Simulation summary

| formula | space group | system | functional | remark | result |
|---|---|---|---|---|---|
| Cs2NaVCl6 | Fm-3m, no. 225 | - | r²SCAN+U+rVV10 and HSE06 | - | electronic dielectric constant 2.93; lattice contribution to the static dielectric constant 3.19; refractive index 1.71; birefringence magnitude 0.000; reflectivity below the band gap 0.069; α_el 25.2 Å³ per formula unit |
| NaSCN | Pnma, no. 62 | - | r2SCAN | without LO-TO splitting | ω_max(Γ) 2112 cm-1 |
| Sc2TiO5 | Cmcm | holes | r²SCAN + SOC | - | thermopower at 600 K for a doping level of 1e+18 cm⁻³ 718 uV/K; thermopower at 600 K for a doping level of 1e+19 cm⁻³ 520 uV/K; thermopower at 600 K for a doping level of 1e+20 cm⁻³ 324 uV/K; thermopower at 600 K for a doping level of 1e+21 cm⁻³ 146 uV/K |
| Ti2FePtSb2 | I-42d, no. 122 | hole carriers | HSE06 + SOC | - | thermopower at 900 K for a doping level of 1e+18 cm⁻³ 820 uV/K; thermopower at 900 K for a doping level of 1e+19 cm⁻³ 627 uV/K; thermopower at 900 K for a doping level of 1e+20 cm⁻³ 430 uV/K; thermopower at 900 K for a doping level of 1e+21 cm⁻³ 238 uV/K |
| CaFeSn2O6 | P42/nmc, no. 137 | T/K = 600 | r²SCAN+U | - | median free path ℓ of the phonons that carry heat 11 nm; median group velocity of heat-carrying phonons 3.5 km s⁻¹; κ-weighted median phonon relaxation time 3.5 ps |
| CaCd2Sb2 | P-3m1, no. 164 | - | r²SCAN+rVV10 | - | root-mean-square displacement of Ca along one axis at 0 K 0.058 Å; root-mean-square displacement of Cd along one axis at 0 K 0.047 Å; root-mean-square displacement of Sb along one axis at 0 K 0.041 Å |
| Ca2LaTaN4 | Pmn21, no. 31 | - | r2SCAN | - | highest polar LO phonon frequency 799 cm-1 |
| Dy(OH)2Cl | P21/m | - | r²SCAN+rVV10 and r²SCAN | - | electron polaron coupling constant α 3.35; E_b (electron polaron) 165 meV; polaron effective mass m*_p (electron) 2.0 m_0; Fröhlich coupling constant α for holes 4.53; stabilisation energy of the hole polaron 229 meV; average longitudinal optical (LO) phonon energy 47 meV |